According to r2SCAN meta-GGA, TiCuB (Cmcm) (-1.5% biaxial strain in the (001) plane) has an a of 3.203 Å, a cell parameter along the b axis of 13.04 Å, a c lattice constant of 3.034 Å, a ρ of 6.406 g/cm³, an average nearest-neighbour interatomic distance of 2.099 Å and a shortest center-to-vertex distance in the B coordination polyhedron of 1.761 Å.

At the r2SCAN meta-GGA level, tetragonal ordered K2Se0.5Te0.5 (P4/mmm, No. 123) shows an a of 5.602 Å, a c lattice constant of 7.964 Å, a ρ of 2.412 g/cm³ and an average nearest-neighbour interatomic distance of 3.400 Å.

At the r²SCAN+D3(BJ) level, trigonal Hf2PtS4Se2 (P3m1, No. 156) shows an a of 3.644 Å, a c lattice constant of 17.34 Å, a ρ of 6.983 g/cm³ and an average nearest-neighbour interatomic distance of 2.519 Å.

At the r2SCAN meta-GGA level, trigonal TiSi3C4 (P3m1, No. 156) (+1.6% [0001] uniaxial strain) shows an a of 3.120 Å, a c lattice constant of 10.57 Å, a ρ of 3.359 g/cm³, an average nearest-neighbour interatomic distance of 1.914 Å, a shortest center-to-vertex distance in the C coordination polyhedron of 1.899 Å and a maximum distance from C to its first-shell neighbors of 2.107 Å.